{"formula": "Be2BPN4(110) surface", "sg": "C2221", "xc": "r²SCAN", "ionization potential [eV]": 6.2}
{"formula": "AlZn7OF15", "sg": "Pmm2", "xc": "r2SCAN+rVV10", "magnetization M [Bohr magnetons per atom]": 0.0}
{"formula": "Mn4SiBi2", "sg": "I4/mcm", "xc": "r²SCAN", "enthalpy of formation [eV/atom]": 0.0}
{"formula": "W3Zn4BiBa8O24(221) surface", "sg": "Pm-3m", "xc": "r²SCAN", "γ_surf [J/m^2]": 1.0}
{"formula": "ZnO", "sg": "Immm", "xc": "HSE06", "magnetization M [Bohr magnetons per atom]": 0.0, "experiment": "ZnO (P63mc): saturation moment per atom 0.0045 μB (298 K, defect-induced magnetism, 480 nm thick film, maximum versus thickness; bulk is diamagnetic, SQUID magnetometry)"}
{"formula": "CuLa3O6", "sg": "P2/m", "xc": "r2SCAN+U+rVV10", "volumetric mass density [g/cm3]": 6.51, "energy relative to competing phases [meV/atom]": 10}
{"formula": "AlMn4Cu7SrGe3Se16", "sg": "P1", "xc": "HSE06", "magnetization M [Bohr magnetons per atom]": 0.0}
{"formula": "β-Nb2N", "xc": "PBEsol", "shear modulus [GPa]": 140, "elastic modulus [GPa]": 360}